{"formula": "GaNaTe2", "sg": "I4/mcm, no. 140", "xc": "HSE06@PBE", "theoretical energy band gap [eV]": 0.65}
{"formula": "Be4Se3S", "sg": "P-43m", "xc": "GW (G0W0 from PBEsol)", "theoretical energy band gap [eV]": 3.63}
{"formula": "rhombohedral LaOF (0001) surface", "case": "13.4 Å thick film", "xc": "HSE06@PBE", "theoretical energy band gap [eV]": 5.92}
{"formula": "In4Se3S", "sg": "Pmn21", "case": "sheet, 2 layers", "xc": "r²SCAN+D4", "theoretical energy band gap [eV]": 1.55}
{"formula": "In2ZnMg3 (010) surface", "sg": "P-62m, no. 189", "case": "9.9 Å thick film", "xc": "r2SCAN meta-GGA", "theoretical energy band gap [eV]": 0.00}
{"formula": "antifluorite PtK2Cl6 (110) surface", "sg": "Fm-3m, no. 225", "case": "6.9 Å thick film", "xc": "BLYP", "theoretical energy band gap [eV]": 2.08}
{"formula": "MgSiN2 (11-20) surface", "sg": "P3m1, no. 156", "case": "7.8 Å thick film", "xc": "r2SCAN meta-GGA", "theoretical energy band gap [eV]": 2.08, "measured": "bulk MgSiN2 (Pna21): band gap = 5.6 eV (X-ray emission and absorption)"}
{"formula": "Al8Cu2AuAg", "sg": "C222, no. 21", "xc": "DFT (PBE)", "theoretical energy band gap [eV]": 0.00}